Computed values

[HSE06+BSE] Mg3SSe2 (space group #71), at a pressure of 10 GPa: BSE refractive index at 589 nm = 2.637
[HSE06+BSE] BaSrHf2O6 (space group R3), at 10 GPa: BSE refractive index at 589 nm = 2.056
[G0W0+BSE] SrCaF4 (space group #123): BSE refractive index at 589 nm = 1.515
[HSE06+BSE] Na3TeF (space group #221): BSE refractive index at 589 nm = 2.393
[G0W0+BSE] K2ScInO4 (space group #10): BSE refractive index at 589 nm = 1.936
[HSE06+BSE] ScGaAl2N4 (space group #65), [100] axis strained uniaxially by +1.2%: BSE refractive index at 589 nm = 2.564
[HSE06+BSE] Bi2ScAlO6 (space group #146), ε_biax = +0.75% in the (0001) plane: BSE refractive index at 589 nm = 2.582
[G0W0+BSE] ZnHfN2 (space group #156), at a pressure of 15 GPa: BSE refractive index at 589 nm = 2.863
[HSE06+BSE] cubic AlN (space group #216), ε_biax = +3% in the (001) plane: BSE refractive index at 589 nm = 2.305; vs measured: unstrained AlN (P63mc): refractive index = 2.15 (at 413.3 nm)
[HSE06+BSE] Y2O2ClI (space group #99): BSE refractive index at 589 nm = 2.165
[HSE06+BSE] Sc3InAl2N6 (space group #164): BSE refractive index at 589 nm = 2.830
[HSE06+BSE] InAl5N6 (space group #157): BSE refractive index at 589 nm = 2.294